4H-SiC in P63mc, interstitial Ir, net spin 0 μB at charge +1 and 1 μB at charge 0 / DFT-r2SCAN (remark: such values missed their lab check) / luminescence band width at 0 K for capture of an electron by the defect with charge +1 0.28 eV / PL FWHM (0 K, hole capture, initial charge 0) 0.31 eV
a-WO$_3$ surface (4.1 OH nm⁻²) representing the native oxide of tungsten, reaction O-H* + Hf(NEtMe)4 → O-Hf(NEtMe)3* + HNEtMe (Hf(NEtMe)4 = tetrakis(ethylmethylamido)hafnium), 1.46 nm² periodic slab, gas held at 10 Pa / transition-state theory on HSE06-D3(BJ)//r2SCAN+rVV10 (remark: not checked against measurements; an upper limit; one patch of a glass that a learned potential made) / Arrhenius desorption energy E$_{des}$ of the gaseous product, T = 250 °C 0.75 eV / common logarithm of k$_{des}$ in s⁻¹ for the volatile product at 250 °C 11.9